## NH₃ on the clean Ti-terminated TiN(111) surface, molecular adsorption, coverage 1.08 nm⁻²
rev-vdW-DF2 results
shortest N_ads–Ti_surf bond distance: 2.25 angstrom

## NH/hydroxylated anatase TiO₂(001), terminal OH density 4.7 nm⁻², molecular adsorption, coverage 0.78 nm⁻²
r2SCAN+rVV10 results
remark: the real surface's reconstruction is left out; at best metastable, as a reacted form is lower in r2SCAN+rVV10
shortest N_ads–Ti_surf bond distance: 1.98 angstrom
shortest N_ads–O_surf bond distance: 1.45 angstrom
shortest H···N hydrogen-bond distance (surface O-H donor): 1.49 angstrom
largest change in N-H bond length on adsorption: -0.021 angstrom